Calculated properties

BaAlGeH [P3m1, trigonal], +2% biaxial (0001) strain at constant perpendicular cell length
functional: BLYP
conduction-band effective mass: 0.08 mₑ